We ran PET-OMAD-S (machine-learned potential) on Zr incorporated on the Pd sublattice in 1T-palladium ditelluride (sublattice concentration 1/9) and found that its substitution energy is -0.5 eV.

We ran LAK on Ag incorporated on the Cu sublattice in CuAl₆ (I4/mmm) (sublattice concentration 1/5) (remark: doubtful: it includes the strain energy of another functional's geometry) and found that its substitution energy is 0.9 eV.

We ran mBEEF on Se incorporated on the Te sublattice in W₃MoS₇Te (P3m1) (sublattice concentration 1/4) (remark: doubtful: it includes the strain energy of another functional's geometry) and found that its substitution energy is -1.0 eV.

When Zn incorporated on the Cd sublattice (site 3 of 3) in MgCd₅S₆ (R3) (sublattice concentration 1/20) is calculated with HSE06, the substitution energy is -0.2 eV.

When Sc incorporated on the Nb sublattice in Ta₂NbMo₅ (I4/mmm) (sublattice concentration 1/4) is calculated with r²SCAN, the substitution energy is 1.2 eV.

When Si incorporated on the Al sublattice in YPt₄Ga₂Al (R3̄m) (sublattice concentration 1/4) is calculated with LDA (remark: doubtful: it includes the strain energy of another functional's geometry), the substitution energy is 0.7 eV.

When Na incorporated on the Ca sublattice in CaB₂C₂ (I4/mcm) (sublattice concentration 1/8) is calculated with r2SCAN+rVV10 (remark: doubtful: it includes the strain energy of another functional's geometry), the substitution energy is 2.9 eV.

When Cd incorporated on the Mg sublattice in Mg₂Pt₆B (Fm3̄m) (sublattice concentration 1/8) is calculated with r²SCAN, the substitution energy is 1.4 eV.

When W substituting for Cu in TiCu2Al (Fm-3m) (1 in 16) is calculated with PBEsol, the substitution energy is 1.2 eV.

When F incorporated on the O sublattice (site 2 of 4) in iron orthoniobate (C2/m) (sublattice concentration 1/24) is calculated with r²SCAN (remark: not the ground state), the substitution energy is -1.0 eV.

When Pb incorporated on the Sn sublattice in HfCuSn (I4/mmm) (sublattice concentration 1/10) is calculated with r²SCAN, the substitution energy is 0.8 eV.

We ran r²SCAN on Zr incorporated on the Ti sublattice in TiAgZn₆ (P4/mmm) (sublattice concentration 1/4) and found that its substitution energy is -0.3 eV.

When Br incorporated on the C sublattice in CaC2-type yttrium dicarbide (sublattice concentration 1/16) is calculated with r²SCAN, the substitution energy is 2.6 eV.

We ran HSE06+D3(BJ) on I incorporated on the Te sublattice in HfTaSe₃Te (P3m1) (sublattice concentration 1/4) (remark: doubtful: it includes the strain energy of another functional's geometry) and found that its substitution energy is -0.7 eV.

We ran PBEsol on Cl incorporated on the Se sublattice (next to 3 Mg and 1 Zn) in MgZn₅S₄Se₂ (P3m1) (sublattice concentration 1/6) and found that its substitution energy is 0.7 eV.

When Au incorporated on the Mg sublattice (next to 4 Ag and 2 Mg) in Sr₂Mg₃Ag₂ (C2/m) (sublattice concentration 1/12) is calculated with r2SCAN+rVV10 (remark: doubtful: it includes the strain energy of another functional's geometry), the substitution energy is -0.7 eV.

When Ir incorporated on the Ga sublattice (site 1 of 2) in monoclinic digallium triselenide (sublattice concentration 1/12) is calculated with LDA (remark: doubtful: it includes the strain energy of another functional's geometry), the substitution energy is 3.6 eV.

When Zr incorporated on the Hf sublattice in Hf₂Zn (I4/mmm) (sublattice concentration 1/18) is calculated with N12, the substitution energy is 0.0 eV.

We ran r2SCAN+SOC on Tl incorporated on the Al sublattice (12-fold site) in ScMn₄Al₈ (C2/m) (sublattice concentration 1/16) and found that its substitution energy is 2.3 eV.

When Se incorporated on the Te sublattice in Ag₂CdSnTe₄ (I4̄2m) (sublattice concentration 1/16) is calculated with BLYP (remark: doubtful: it includes the strain energy of another functional's geometry), the substitution energy is -0.2 eV.

We ran PET-MAD-S 1.6 (machine-learned potential) on Si incorporated on the As sublattice in Cu₃AsS₄ (P4̄3m) (sublattice concentration 1/4) and found that its substitution energy is -2.1 eV.

We ran r²SCAN on Ba incorporated on the Sr sublattice in Sr₂Ca₂Au (C2/m) (sublattice concentration 1/12) (remark: doubtful: the cells may differ in a second way, such as a distortion that only some of them made, so their differences needn't come from the stated change) and found that its substitution energy is 0.0 eV.

We ran r2SCAN+D3(BJ) on Ga substituting for Ge in Bi2Ge3O9 (P63/m) (1 in 6) (remark: doubtful: it includes the strain energy of another functional's geometry) and found that its substitution energy is 1.5 eV.

When Pt incorporated on the Pd sublattice in La₂Pd₂In (P4/mbm) (sublattice concentration 1/12) is calculated with LDA (remark: doubtful: it includes the strain energy of another functional's geometry), the substitution energy is -0.6 eV.

We ran LDA on Cu incorporated on the Ag sublattice in AgAsO₃ (R3̄) (sublattice concentration 1/8) (remark: doubtful: it includes the strain energy of another functional's geometry) and found that its substitution energy is 0.0 eV.

When Hf incorporated on the Ti sublattice (next to 2 Ir and 6 Ru) in Ti₆Ru₅Ir (Immm) (sublattice concentration 1/12) is calculated with HSE06, the substitution energy is 0.4 eV.

We ran rVV10 on P incorporated on the Se sublattice (site 4 of 4) in Ta₃MnSe₈ (Imm2) (sublattice concentration 1/16) (remark: not the ground state) and found that its substitution energy is 0.5 eV.

We ran SG4 on Pt incorporated on the Ru sublattice in L12 NbRu₃ (Pm3̄m) (sublattice concentration 1/24) (remark: doubtful: it includes the strain energy of another functional's geometry) and found that its substitution energy is -1.2 eV.

When Zn incorporated on the Cu sublattice in KCuH₂ (I4̄2d) (sublattice concentration 1/8) is calculated with r²SCAN (remark: doubtful), the substitution energy is 1.7 eV.

When Hf incorporated on the La sublattice in MgLa₂GeO₆ (R3̄) (sublattice concentration 1/8) is calculated with MACE-MPA-0 (machine-learned potential), the substitution energy is 2.1 eV.

We ran MACE-MPA-0 (machine-learned potential) on Ni incorporated on the Pd sublattice (next to 6 Pd and 8 Sc) in Sc₄RhPd₃ (P4/mmm) (sublattice concentration 1/12) and found that its substitution energy is 0.8 eV.

When Pb incorporated on the Al sublattice (next to 6 Al and 6 Co) in Co₂Al₅ (P6₃/mmc) (sublattice concentration 1/20) is calculated with PET-OMat-S (machine-learned potential), the substitution energy is 3.4 eV.